First-principles data

Formula & Symmetry & System & Functional & Electronic DOS in a window of about ±0.4 eV centered on the Fermi energy [states/eV per atom] \\
\hline
trigonal ordered SnS$_{1.2}$Te$_{0.8}$ & P3m1 & (0001)-plane biaxial strain: +0.8% & HSE06+D3(BJ) & 0.142 \\